Task: estimate the scalar-relativistic LDA result for a free pair of neutral neon and technetium atoms (lowest-energy electronic solution found, classical scattering integral over the repulsive part of the pair potential, energy as E_CM) (remark: not checked against measurements).
Answer: momentum transfer cross-section σ_mt at a collision energy of 100 eV 3.06 Å², momentum transfer cross-section σ_mt at a collision energy of 300 eV 1.76 Å², momentum transfer cross-section σ_mt at a collision energy of 1000 eV 0.904 Å² and momentum transfer cross-section σ_mt at a collision energy of 3000 eV 0.422 Å²

Task: estimate the scalar-relativistic MP2 result for an isolated pair of neutral V and Tl atoms (lowest electronic state found, classical scattering by the repulsive part of the potential, by centre-of-mass energy) (remark: not checked against measurements).
Answer: momentum transfer cross-section σ_mt at a collision energy of 100 eV 4.79 Å²

Task: estimate the scalar-relativistic r2SCAN result for a free pair of neutral lithium and mercury atoms (lowest-energy electronic solution found, classical scattering integral over the repulsive part of the pair potential, energy as E_CM) (remark: not checked against measurements).
Answer: momentum transfer cross-section σ_mt at a collision energy of 100 eV 2.35 Å², momentum transfer cross-section σ_mt at a collision energy of 300 eV 1.24 Å², momentum transfer cross-section σ_mt at a collision energy of 1000 eV 0.553 Å² and momentum transfer cross-section σ_mt at a collision energy of 3000 eV 0.234 Å²

Q: What does scalar-relativistic r2SCAN give for an isolated pair of neutral O and Au atoms (lowest electronic state found, classical scattering by the repulsive part of the potential, by centre-of-mass energy) (remark: not checked against measurements)?
A: The momentum transfer cross-section σ_mt at a collision energy of 100 eV is 2.99 Å², the momentum transfer cross-section σ_mt at a collision energy of 300 eV is 1.85 Å², the momentum transfer cross-section σ_mt at a collision energy of 1000 eV is 0.972 Å² and the momentum transfer cross-section σ_mt at a collision energy of 3000 eV is 0.473 Å².

Q: What does scalar-relativistic Hartree-Fock give for a free pair of neutral hydrogen and lutetium atoms (lowest-energy electronic solution found, classical scattering integral over the repulsive part of the pair potential, energy as E_CM) (remark: not checked against measurements)?
A: The momentum transfer cross-section σ_mt at a collision energy of 100 eV is 1.17 Å², the momentum transfer cross-section σ_mt at a collision energy of 300 eV is 0.563 Å², the momentum transfer cross-section σ_mt at a collision energy of 1000 eV is 0.220 Å² and the momentum transfer cross-section σ_mt at a collision energy of 3000 eV is 0.0814 Å².

Task: estimate the scalar-relativistic Hartree-Fock result for a free pair of neutral neon and platinum atoms (lowest-energy electronic solution found, classical scattering integral over the repulsive part of the pair potential, energy as E_CM) (remark: not checked against measurements).
Answer: momentum transfer cross-section σ_mt at a collision energy of 100 eV 3.46 Å², momentum transfer cross-section σ_mt at a collision energy of 300 eV 2.10 Å², momentum transfer cross-section σ_mt at a collision energy of 1000 eV 1.09 Å² and momentum transfer cross-section σ_mt at a collision energy of 3000 eV 0.540 Å²

Q: What does scalar-relativistic MP2 give for an isolated pair of neutral Ge and Zr atoms (lowest electronic state found, classical scattering by the repulsive part of the potential, by centre-of-mass energy) (remark: not checked against measurements; less sure, as one determinant describes the pair poorly)?
A: The momentum transfer cross-section σ_mt at a collision energy of 100 eV is 4.38 Å², the momentum transfer cross-section σ_mt at a collision energy of 300 eV is 2.69 Å², the momentum transfer cross-section σ_mt at a collision energy of 1000 eV is 1.45 Å² and the momentum transfer cross-section σ_mt at a collision energy of 3000 eV is 0.775 Å².

Task: estimate the scalar-relativistic MP2 result for an isolated pair of neutral Rh and Ag atoms (lowest electronic state found, classical scattering by the repulsive part of the potential, by centre-of-mass energy) (remark: not checked against measurements).
Answer: momentum transfer cross-section σ_mt at a collision energy of 100 eV 4.94 Å², momentum transfer cross-section σ_mt at a collision energy of 300 eV 3.19 Å², momentum transfer cross-section σ_mt at a collision energy of 1000 eV 1.84 Å² and momentum transfer cross-section σ_mt at a collision energy of 3000 eV 1.02 Å²

Q: What does scalar-relativistic r2SCAN give for a free pair of neutral neon and ruthenium atoms (lowest-energy electronic solution found, classical scattering integral over the repulsive part of the pair potential, energy as E_CM) (remark: not checked against measurements)?
A: The momentum transfer cross-section σ_mt at a collision energy of 100 eV is 3.12 Å², the momentum transfer cross-section σ_mt at a collision energy of 300 eV is 1.80 Å², the momentum transfer cross-section σ_mt at a collision energy of 1000 eV is 0.915 Å² and the momentum transfer cross-section σ_mt at a collision energy of 3000 eV is 0.429 Å².

Task: estimate the scalar-relativistic LDA result for a free pair of neutral cobalt and mercury atoms (lowest-energy electronic solution found, classical scattering integral over the repulsive part of the pair potential, energy as E_CM) (remark: not checked against measurements).
Answer: momentum transfer cross-section σ_mt at a collision energy of 100 eV 4.54 Å², momentum transfer cross-section σ_mt at a collision energy of 300 eV 2.88 Å², momentum transfer cross-section σ_mt at a collision energy of 1000 eV 1.63 Å² and momentum transfer cross-section σ_mt at a collision energy of 3000 eV 0.911 Å²

Task: estimate the scalar-relativistic CCSD(T) result for an isolated pair of neutral H and La atoms (lowest electronic state found, classical scattering by the repulsive part of the potential, by centre-of-mass energy) (remark: not checked against measurements).
Answer: momentum transfer cross-section σ_mt at a collision energy of 100 eV 1.36 Å², momentum transfer cross-section σ_mt at a collision energy of 300 eV 0.621 Å² and momentum transfer cross-section σ_mt at a collision energy of 1000 eV 0.224 Å²

Q: What does scalar-relativistic Hartree-Fock give for an isolated neutral Xe–Xe atom pair (lowest-energy electronic solution found, classical scattering integral over the repulsive part of the pair potential, energy as E_CM) (remark: the same calculation in r2SCAN missed its lab check on noble gases' repulsion below 80 eV)?
A: The momentum transfer cross-section σ_mt at a collision energy of 100 eV is 7.21 Å², the momentum transfer cross-section σ_mt at a collision energy of 300 eV is 4.21 Å², the momentum transfer cross-section σ_mt at a collision energy of 1000 eV is 2.25 Å² and the momentum transfer cross-section σ_mt at a collision energy of 3000 eV is 1.17 Å².

Task: estimate the scalar-relativistic LDA result for a free pair of neutral zinc and lutetium atoms (lowest-energy electronic solution found, classical scattering integral over the repulsive part of the pair potential, energy as E_CM) (remark: not checked against measurements).
Answer: momentum transfer cross-section σ_mt at a collision energy of 100 eV 4.28 Å², momentum transfer cross-section σ_mt at a collision energy of 300 eV 2.73 Å², momentum transfer cross-section σ_mt at a collision energy of 1000 eV 1.58 Å² and momentum transfer cross-section σ_mt at a collision energy of 3000 eV 0.889 Å²

Task: estimate the scalar-relativistic r2SCAN result for a free pair of neutral copper and molybdenum atoms (lowest-energy electronic solution found, classical scattering integral over the repulsive part of the pair potential, energy as E_CM) (remark: not checked against measurements).
Answer: momentum transfer cross-section σ_mt at a collision energy of 100 eV 3.90 Å², momentum transfer cross-section σ_mt at a collision energy of 300 eV 2.45 Å², momentum transfer cross-section σ_mt at a collision energy of 1000 eV 1.38 Å² and momentum transfer cross-section σ_mt at a collision energy of 3000 eV 0.750 Å²

Q: What does scalar-relativistic Hartree-Fock give for a free pair of neutral krypton and tellurium atoms (lowest-energy electronic solution found, classical scattering integral over the repulsive part of the pair potential, energy as E_CM) (remark: not checked against measurements)?
A: The momentum transfer cross-section σ_mt at a collision energy of 100 eV is 5.54 Å², the momentum transfer cross-section σ_mt at a collision energy of 300 eV is 3.37 Å², the momentum transfer cross-section σ_mt at a collision energy of 1000 eV is 1.84 Å² and the momentum transfer cross-section σ_mt at a collision energy of 3000 eV is 0.957 Å².

Q: What does scalar-relativistic Hartree-Fock give for an isolated pair of neutral Cl and Ca atoms (lowest electronic state found, classical scattering by the repulsive part of the potential, by centre-of-mass energy) (remark: not checked against measurements)?
A: The momentum transfer cross-section σ_mt at a collision energy of 100 eV is 3.65 Å², the momentum transfer cross-section σ_mt at a collision energy of 300 eV is 2.04 Å², the momentum transfer cross-section σ_mt at a collision energy of 1000 eV is 0.907 Å² and the momentum transfer cross-section σ_mt at a collision energy of 3000 eV is 0.392 Å².

Q: What does scalar-relativistic ωB97M-V give for a free pair of neutral vanadium and silver atoms (lowest-energy electronic solution found, classical scattering integral over the repulsive part of the pair potential, energy as E_CM) (remark: not checked against measurements)?
A: The momentum transfer cross-section σ_mt at a collision energy of 100 eV is 4.04 Å², the momentum transfer cross-section σ_mt at a collision energy of 300 eV is 2.50 Å², the momentum transfer cross-section σ_mt at a collision energy of 1000 eV is 1.38 Å² and the momentum transfer cross-section σ_mt at a collision energy of 3000 eV is 0.721 Å².

Task: estimate the scalar-relativistic PBE0 result for a free pair of neutral selenium and gold atoms (lowest-energy electronic solution found, classical scattering integral over the repulsive part of the pair potential, energy as E_CM) (remark: not checked against measurements).
Answer: momentum transfer cross-section σ_mt at a collision energy of 100 eV 4.84 Å², momentum transfer cross-section σ_mt at a collision energy of 300 eV 3.21 Å², momentum transfer cross-section σ_mt at a collision energy of 1000 eV 1.83 Å² and momentum transfer cross-section σ_mt at a collision energy of 3000 eV 1.01 Å²

Task: estimate the scalar-relativistic ωB97M-V result for a free pair of neutral gallium and arsenic atoms (lowest-energy electronic solution found, classical scattering integral over the repulsive part of the pair potential, energy as E_CM) (remark: not checked against measurements).
Answer: momentum transfer cross-section σ_mt at a collision energy of 100 eV 3.69 Å², momentum transfer cross-section σ_mt at a collision energy of 300 eV 2.34 Å², momentum transfer cross-section σ_mt at a collision energy of 1000 eV 1.33 Å² and momentum transfer cross-section σ_mt at a collision energy of 3000 eV 0.679 Å²

Q: What does scalar-relativistic CCSD(T) give for a free pair of neutral hydrogen and gold atoms (lowest-energy electronic solution found, classical scattering integral over the repulsive part of the pair potential, energy as E_CM) (remark: not checked against measurements)?
A: The momentum transfer cross-section σ_mt at a collision energy of 100 eV is 1.16 Å², the momentum transfer cross-section σ_mt at a collision energy of 300 eV is 0.596 Å², the momentum transfer cross-section σ_mt at a collision energy of 1000 eV is 0.235 Å² and the momentum transfer cross-section σ_mt at a collision energy of 3000 eV is 0.0867 Å².

Task: estimate the scalar-relativistic MP2 result for a free pair of neutral zinc and tin atoms (lowest-energy electronic solution found, classical scattering integral over the repulsive part of the pair potential, energy as E_CM) (remark: not checked against measurements).
Answer: momentum transfer cross-section σ_mt at a collision energy of 100 eV 4.42 Å² and momentum transfer cross-section σ_mt at a collision energy of 300 eV 2.86 Å²

Q: What does scalar-relativistic r2SCAN give for a free pair of neutral helium and calcium atoms (lowest-energy electronic solution found, classical scattering integral over the repulsive part of the pair potential, energy as E_CM) (remark: not checked against measurements)?
A: The momentum transfer cross-section σ_mt at a collision energy of 100 eV is 1.32 Å², the momentum transfer cross-section σ_mt at a collision energy of 300 eV is 0.585 Å², the momentum transfer cross-section σ_mt at a collision energy of 1000 eV is 0.207 Å² and the momentum transfer cross-section σ_mt at a collision energy of 3000 eV is 0.0619 Å².

Task: estimate the scalar-relativistic LDA result for an isolated pair of neutral Al and Kr atoms (lowest electronic state found, classical scattering by the repulsive part of the potential, by centre-of-mass energy) (remark: not checked against measurements).
Answer: momentum transfer cross-section σ_mt at a collision energy of 100 eV 3.74 Å², momentum transfer cross-section σ_mt at a collision energy of 300 eV 2.04 Å², momentum transfer cross-section σ_mt at a collision energy of 1000 eV 0.995 Å² and momentum transfer cross-section σ_mt at a collision energy of 3000 eV 0.455 Å²

Task: estimate the scalar-relativistic MP2 result for a free pair of neutral calcium and tellurium atoms (lowest-energy electronic solution found, classical scattering integral over the repulsive part of the pair potential, energy as E_CM) (remark: not checked against measurements).
Answer: momentum transfer cross-section σ_mt at a collision energy of 100 eV 4.95 Å², momentum transfer cross-section σ_mt at a collision energy of 300 eV 2.92 Å², momentum transfer cross-section σ_mt at a collision energy of 1000 eV 1.46 Å² and momentum transfer cross-section σ_mt at a collision energy of 3000 eV 0.723 Å²

Task: estimate the scalar-relativistic MP2 result for a free pair of neutral hydrogen and iridium atoms (lowest-energy electronic solution found, classical scattering integral over the repulsive part of the pair potential, energy as E_CM) (remark: not checked against measurements).
Answer: momentum transfer cross-section σ_mt at a collision energy of 100 eV 1.16 Å², momentum transfer cross-section σ_mt at a collision energy of 300 eV 0.589 Å², momentum transfer cross-section σ_mt at a collision energy of 1000 eV 0.231 Å² and momentum transfer cross-section σ_mt at a collision energy of 3000 eV 0.0853 Å²

Task: estimate the scalar-relativistic MP2 result for an isolated pair of neutral B and Au atoms (lowest electronic state found, classical scattering by the repulsive part of the potential, by centre-of-mass energy) (remark: not checked against measurements).
Answer: momentum transfer cross-section σ_mt at a collision energy of 100 eV 2.60 Å², momentum transfer cross-section σ_mt at a collision energy of 300 eV 1.56 Å², momentum transfer cross-section σ_mt at a collision energy of 1000 eV 0.757 Å² and momentum transfer cross-section σ_mt at a collision energy of 3000 eV 0.344 Å²

Q: What does scalar-relativistic r2SCAN give for a free pair of neutral fluorine and strontium atoms (lowest-energy electronic solution found, classical scattering integral over the repulsive part of the pair potential, energy as E_CM) (remark: not checked against measurements)?
A: The momentum transfer cross-section σ_mt at a collision energy of 100 eV is 2.77 Å², the momentum transfer cross-section σ_mt at a collision energy of 300 eV is 1.68 Å², the momentum transfer cross-section σ_mt at a collision energy of 1000 eV is 0.826 Å² and the momentum transfer cross-section σ_mt at a collision energy of 3000 eV is 0.369 Å².

Q: What does scalar-relativistic CCSD(T) give for a free pair of neutral manganese and osmium atoms (lowest-energy electronic solution found, classical scattering integral over the repulsive part of the pair potential, energy as E_CM) (remark: not checked against measurements; less sure, as one determinant describes the pair poorly)?
A: The momentum transfer cross-section σ_mt at a collision energy of 100 eV is 3.94 Å².

Q: What does scalar-relativistic r2SCAN give for a free pair of neutral indium and barium atoms (lowest-energy electronic solution found, classical scattering integral over the repulsive part of the pair potential, energy as E_CM) (remark: not checked against measurements)?
A: The momentum transfer cross-section σ_mt at a collision energy of 100 eV is 5.92 Å², the momentum transfer cross-section σ_mt at a collision energy of 300 eV is 3.71 Å², the momentum transfer cross-section σ_mt at a collision energy of 1000 eV is 2.10 Å² and the momentum transfer cross-section σ_mt at a collision energy of 3000 eV is 1.12 Å².

Q: What does scalar-relativistic Hartree-Fock give for a free pair of neutral gallium and tellurium atoms (lowest-energy electronic solution found, classical scattering integral over the repulsive part of the pair potential, energy as E_CM) (remark: not checked against measurements)?
A: The momentum transfer cross-section σ_mt at a collision energy of 100 eV is 4.61 Å², the momentum transfer cross-section σ_mt at a collision energy of 300 eV is 2.94 Å², the momentum transfer cross-section σ_mt at a collision energy of 1000 eV is 1.65 Å² and the momentum transfer cross-section σ_mt at a collision energy of 3000 eV is 0.859 Å².

Task: estimate the scalar-relativistic ωB97M-V result for a free pair of neutral iron and antimony atoms (lowest-energy electronic solution found, classical scattering integral over the repulsive part of the pair potential, energy as E_CM) (remark: not checked against measurements).
Answer: momentum transfer cross-section σ_mt at a collision energy of 100 eV 4.48 Å², momentum transfer cross-section σ_mt at a collision energy of 300 eV 2.80 Å², momentum transfer cross-section σ_mt at a collision energy of 1000 eV 1.48 Å² and momentum transfer cross-section σ_mt at a collision energy of 3000 eV 0.786 Å²

Task: estimate the scalar-relativistic CCSD(T) result for a free pair of neutral manganese and thallium atoms (lowest-energy electronic solution found, classical scattering integral over the repulsive part of the pair potential, energy as E_CM) (remark: not checked against measurements).
Answer: momentum transfer cross-section σ_mt at a collision energy of 100 eV 4.87 Å² and momentum transfer cross-section σ_mt at a collision energy of 300 eV 2.97 Å²